Calculated properties

compound  symmetry  method  shear modulus [GPa]  Young's modulus [GPa]
Ba2MgP2  Cmc21  r²SCAN+rVV10  25  63